Simulation summary

crystal; symmetry; case; functional; result
Ca2MgCu4 intermetallic; I4/mcm; (101) face, 12.0 Å thick; HSE; work function 3.28 eV
Mg2Rh intermetallic; -; slab cut parallel to the (110) plane, approximately 11 Å thick, with Ti on the outermost Mg sites; rMS-RPBEl; density of states within about 0.2 eV of the Fermi level 0.729 states/eV per atom
CaMgIn intermetallic; P4/nmm; zinc-for-magnesium substitution, 1 in every 16 substituted; r²SCAN; "lattice constant a 4.516 Å; lattice constant c 8.156 Å; mean distance from the doped site to its 8 nearest neighbours 3.039 Å; change in volume per atom -0.761 %"
In6N2AsPSb2; Cm; -; GGA-PBEsol; "density of states within about 0.4 eV of the Fermi level 0.191 states/eV per atom; highest zone-centre vibration of the computed cell 482.5 cm⁻¹; energy of mixing from In3NAsSb and In3NPSb in the P3m1 structure 0.194 meV/atom"
silver germanide Ag8Ge; I4/mmm; (100) face, 8.6 Å thick; GGA-PBEsol; density of states within about 0.2 eV of the Fermi level 0.276 states/eV per atom
zirconium titanium copper silicide ZrTiCu2Si4; P4mm; neutral titanium-site vacancy, supercell size: 32 atoms; LDA; density of states within about 0.4 eV of the Fermi level 0.419 states/eV per atom
Ga3Al5PAs7; Pm; Cd substituting for Al (site 2 of 5), 20% Cd; GGA-PBEsol; "theoretical widest gap near the Fermi level 1.038 eV; theoretical gap between filled and empty levels 0.000 eV"
zirconium monotelluride (ZrTe); P-6m2; indium-for-zirconium substitution, 1 in every 18 substituted; LDA; density of states within about 0.4 eV of the Fermi level 0.404 states/eV per atom